Task: estimate the HSE06 result for AsBr3Cl2 [P6_3/mmc].
Answer: calculated bandgap energy 1.45 eV

Task: estimate the HSEsol result for AgGaTe2 [I-42d].
Answer: calculated bandgap energy 1.21 eV
Experimentally, it has a band gap of 1.32 eV (chalcopyrite, 298 K, direct).